When Fe$_2$Ir$_2$Rh$_2$Pt$_3$ (space group Cm) is calculated with LDA (remark: not the ground state), the D(E) averaged from about 0.4 eV below to about 0.4 eV above E$_F$ is 1.250 states/eV per atom, the near-E$_F$ spin polarization is 3.35 % and the maximum local spin moment is 2.532 Bohr magnetons.

When a neutral magnesium monovacancy in Mg$_2$LaPt$_2$ (space group P4/mmm) (supercell of 30 atoms) is calculated with HSE12s, the D(E) averaged from about 0.4 eV below to about 0.4 eV above E$_F$ is 0.425 states/eV per atom.

When the YNbSn(100) surface (space group P4/nmm) (film 6.2 angstroms in thickness) is calculated with HISS (remark: doubtful), the D(E) averaged from about 0.2 eV below to about 0.2 eV above E$_F$ is 0.815 states/eV per atom.

When a (110) thin film of Sr$_4$ZnIn (approx. thickness 8 Å, Al instead of the outermost In) is calculated with r²SCAN, the D(E) averaged from about 0.2 eV below to about 0.2 eV above E$_F$ is 0.845 states/eV per atom.

When the Na$_3$Ba$_3$AsSb$_2$(10$\bar{1}$0) surface (space group P$\bar{6}$2m) (film 7.2 angstroms in thickness) is calculated with PBEsol, the electron affinity (EA) is 2.63 eV.

We ran HSE06 on MgPtPd4 (space group Cmmm) and found that its D(E) averaged from about 0.2 eV below to about 0.2 eV above E$_F$ is 0.706 states/eV per atom.

When Ni substituting for Mn in Mn3Fe2Si3 (space group P63/mcm) (1 in 12) is calculated with r²SCAN, the D(E) averaged from about 0.4 eV below to about 0.4 eV above E$_F$ is 0.505 states/eV per atom, the near-E$_F$ spin polarization is -36.67 %, the net spin magnetisation per cell is 44.36 Bohr magnetons and the maximum local spin moment is 3.089 Bohr magnetons.

When the Ir$_6$Zn$_5$Ge(010) surface (space group Cmmm) (film 6.4 angstroms in thickness) is calculated with r2SCAN+SOC, the work function is 4.97 eV.

When a neutral silicon-on-ruthenium antisite defect in LiTaRuSi (space group F$\bar{4}$3m) (supercell of 32 atoms) is calculated with r²SCAN, the computed energy of the lowest unoccupied state relative to the highest occupied state is 0.000 eV.

We ran HSEsol on ScPd$_2$Zn$_3$ (space group P6/mmm) and found that its single-crystal elastic constant C33 is 249.7 GPa, its single-crystal elastic constant C44 is 45.37 GPa and its Poisson's ratio from the Hill-averaged bulk and shear moduli is 0.333.

We ran r²SCAN on a neutral manganese self-interstitial in stannite-type CuMn$_2$InSe$_4$ (space group I$\bar{4}$2m) (supercell of 32 atoms) and found that its net spin magnetisation per cell is 5 Bohr magnetons and its maximum local spin moment is 4.365 Bohr magnetons.

When MgCN$_2$ (space group R$\bar{3}$m) is calculated with r²SCAN, the computed band-gap energy is 4.29 eV.

When HfTa2Nb2C5 (space group C2/m) is calculated with PBEsol, the ΔH$_f$ is -0.74 eV per atom.

When a niobium atom occupying a scandium lattice site in Mg$_6$LaSc (space group P4/mmm) (1 out of 4) is calculated with r²SCAN, the unit-cell edge length a is 5.147 Å, the c lattice constant is 7.302 Å, the ⟨d$_{NN}$⟩ (dopant site, 8-fold coordination) is 2.983 Å and the change in average atomic volume is -1.500 %.

When ordered Sn$_{0.5}$Ge$_{0.5}$ (space group P6$_3$/mmc) is calculated with HSE06, the computed band-gap energy is 0.00 eV.

We ran MACE-MPA-0 (machine-learned potential) on Ti$_2$Co$_3$Ga (space group P$\bar{3}$m1) and found that its lowest ω$_{opt}$(Γ) (< 0 if imaginary) is 88.49 cm⁻¹.